DFT results

Calculations on ZrTaNb2N4 (space group P3m1) with PBEsol yield a lowest q = 0 optical phonon frequency ν_opt (minus sign if imaginary) of 100.7 cm^-1, a 300 K lattice-scattering resistivity in the basal plane of 17.64 μΩ-cm, a phonon-induced electrical resistivity in the c direction at 300 K of 66.93 μΩ-cm, a λ_e-ph of 0.198 and a mean free path l_e of conduction electrons at 300 K of 12.67 nm.